Computed values

post-perovskite MgGeO3 [Cmcm], at 8 GPa / SCAN+rVV10 / m_e* 0.32 mₑ
CaHF [Pmmn] / PBEsol / m_e* 0.70 mₑ
corundum-type In2O3 [R-3c], -1.5% uniaxial strain along [1-100] / BLYP / m_e* 0.16 mₑ; vs lab value: unstrained In2O3 (cubic, Ia-3): electron mass 0.3 m_e
InSH [Pm], +1% uniaxial strain along [001] / LDA / m_e* 0.29 mₑ
As2S2Se [R3m], +1% biaxial strain in the (0001) plane, other dimensions held / HLE17 / m_e* 0.22 mₑ
ordered Ag2In0.5Ga0.5BS4 [C2] / r2SCAN / m_e* 0.21 mₑ
C16H12N8Se2 [P-1] / SOGGA (remark: doubtful) / m_e* 5.16 mₑ
ZnSr2O3 [P-3m1] / r2SCAN / m_e* 0.35 mₑ
ZrAl2BaO6 [P21/c], -1.2% biaxial strain in the (001) plane / r2SCAN / m_e* 0.91 mₑ
Sr3BaO3 [Imm2], -1% biaxial strain in the (001) plane / r2SCAN (remark: doubtful) / m_e* 0.39 mₑ
CSe2 [Pnma] / rev-vdW-DF2 / m_e* 1.21 mₑ
AgLiRb2Br2Cl2 [Pmm2] / r2SCAN / m_e* 0.40 mₑ